| compound | symmetry | case | theory | remark | E_surf [J m-2] |
|---|---|---|---|---|---|
| (100) BeZn₄S₅ surface | I4̄m2 | 5.6 Å thin film | mBEEF | doubtful: it includes the strain energy of another functional's geometry | 0.51 |
| (100) Hg₂ZnSTe₂ surface | I4̄m2 | 8.7 Å thin film | r²SCAN+D3(BJ)-ATM | - | 0.29 |
| (110) Nb₅Mo₄ surface | I4/mmm | 13.6 Å thin film | r2SCAN | - | 2.59 |
| (110) In₅Sn₆ surface | C2/m | 5.4 Å thin film | LDA | doubtful: it includes the strain energy of another functional's geometry | 0.46 |